First-principles data

formula; space group; case; functional; remark; result; experiment
β-GaS; -; Re(Ga) defect, 1 of 16 replaced; r²SCAN+D3(BJ); doubtful; calculated largest Eg near the Fermi energy 0.361 eV; undoped GaS (P63/mmc): band gap 2.5 eV
tetragonal Nb5Se2; I4/mmm; 2D sheet, 1L; r²SCAN+D3(BJ); -; density of states within about 0.2 eV of the Fermi energy 0.724 states/eV per atom; -
AlB2-type Si2Y; -; Be(Si) defect, 1 of 16 replaced; DFT (PBEsol); -; density of states within about 0.4 eV of the Fermi energy 0.496 states/eV per atom; -
Mo5S7SeTe2; -; I(Te) defect (site 2 of 2) in a sheet, dopant: I, 25%; hybrid DFT (HSE06); -; "calculated largest Eg near the Fermi energy 1.249 eV; calculated gap between the highest occupied and lowest unoccupied levels 0.000 eV; net magnetic moment of the simulation cell (spin only) 1 μB; maximum site-projected spin moment 0.428 μB"; -
La6AuGa; C2/m; In substituting for Ga, 1 in 4; DFT (r2SCAN); doubtful: the cells may differ in a second way, such as a distortion that only some of them made, so their differences needn't come from the stated change; "unit cell dimension a 7.691 Å; cell length b 7.747 Å; cell parameter along the c axis 9.386 Å; ΔV_atom/V_atom 2.988 %"; -
monoclinic Li2NiO3; C2/m; (010) face, 8.4 Å thick film; EV93; doubtful: the run may have ended in a false, metastable or unconverged electronic or spin state; magnetic moment per atom 0.29 μB/atom; -
monoclinic Cl4F2K2Ru; C2/m; Ru(i) (q = 0) defect, 36-atom supercell; r²SCAN+rVV10; -; "net magnetic moment of the simulation cell (spin only) 10 μB; maximum site-projected spin moment 1.809 μB"; -
orthorhombic O2PdRb2; Immm; (010) face, 12.3 Å thick film; MS0; -; CBM depth below vacuum 1.32 eV; -
In2Al3PAs4; Cm; (010) surface, 6.1 Å film; hybrid DFT (HSE06); -; specific surface energy 0.76 J/m²; -
hexagonal AsBiHf4P2; P-6m2; -; DFT (r2SCAN); -; E_f -1.13 eV atom⁻¹; -
hexagonal Ge2Mn6P; P-62m; -; DFT (r2SCAN); -; "density of states within about 0.4 eV of the Fermi energy 0.389 states/eV per atom; spin polarisation in the vicinity of the Fermi level -40.18 %; maximum site-projected spin moment 3.378 μB"; -
trigonal PtS2Se4Sn2; P3m1; V(S) (q = 0) defect (next to 3 Sn), relative to the pure elements, supercell of 36 atoms; rVV10; -; formation enthalpy 1.33 eV; -
tetragonal AlFe2Ga; P4/mmm; Al(Fe) (q = 0) defect, relative to the pure elements, supercell of 32 atoms; PET-OMat-S (machine-learned potential); -; formation enthalpy 0.69 eV; -
Hf2ZrS4Se2; C2; sheet, 2 layers; DFT-LDA; -; CBM depth below vacuum 5.52 eV; -
Hf2ZrAgN; P4/mmm; neutral B interstitial, 30-atom cell, from the pure elements; hybrid DFT (HSE06); doubtful: it includes the strain energy of another functional's geometry; formation enthalpy -0.06 eV; -
V3Ni2; Fmmm; -; DFT (r2SCAN); -; "cell parameter along the c axis 19.14 Å; density 7.507 g/cm^3; average distance from each atom to its closest neighbor 2.500 Å; average distance between Ni and its 12 nearest neighbours 2.551 Å"; -